Simulation summary

## ordered In₀.₂₅Ga₀.₅Al₀.₂₅Sb (I4̄2m)
r²SCAN+SOC results
formation enthalpy: -0.24 eV atom⁻¹

## CaAsH (P2₁/m)
DFT-PBEsol results
formation enthalpy: -0.70 eV atom⁻¹

## Mg₃Pt₆CoNi₂ (C2/m)
DFT (r2SCAN) results
magnetization M: 0.38 μB/atom

## ZrCoNiZn (F4̄3m), uniaxial [111] strain of +1%
optB88-vdW results
cell volume per atom: 14.0 A^3/atom

## ordered AlAs₀.₅Sb₀.₅ (P4̄m2), (001) plane strained biaxially by +1.2%
PET-OMAD-S (machine-learned potential) results
strain energy per atom: 2.028 meV atom⁻¹
direction-averaged in-plane stress σip (positive for tension): 1.023 GPa

## BaCa₂SeO₆ (R3̄)
DFT (r2SCAN) results
low-frequency dielectric constant: 13.3

## MgRuO₄ (Pnc2), (001) plane strained biaxially by +0.8%
SevenNet-0 (machine-learned potential) results
cell volume per atom: 11.2 A^3/atom

## CuZn₂Si (Pmm2), lattice fixed to that of CuZn₂Al
LDA (VWN) results
DOS near EF (about ±0.2 eV): 0.345 states/eV per atom

## SrIrZnGa (R3m)
PET-OMat-S (machine-learned potential) results
incompressibility: 60 GPa

## VTi3C4 (Cmmm)
DFT-PBEsol results
remark: without LO-TO splitting
highest phonon wavenumber at q = 0 (without LO–TO splitting): 756 cm-1

## MgPt₂In (Pmm2)
BLYP results
DOS near EF (about ±0.2 eV): 0.297 states/eV per atom
average vF: 9.757 10⁵ m/s

## K₂CuI (Cmcm)
DFT-PBEsol results
lowest Γ-point phonon frequency excluding acoustic modes (imaginary reported as negative): 18.50 cm-1